{"compound": "GaSbO4", "space_group": "P-421m, #113", "system": "carriers: electrons, level: amset-hse06, length: 16, thickness: 5, oxide: 1, gates: 2, supply: 0.7, off: -8", "method": "HSE06", "n-FET subthreshold swing [mV per decade]": 66, "NMOS DIBL [mV/V]": 36, "μ_n along the channel [cm²/(V s)]": 311, "POP scattering rate for electrons in the channel [per ps]": 22.7}